Computed values

With r²SCAN+rVV10, we obtain for the (100) surface of NbS3-HP in P21/m a work function of 5.08 eV.

Calculations on the (211) surface plane of Mo3Mn intermetallic in P4/mmm, #123 with DFT (r2SCAN) yield a work function of 4.04 eV.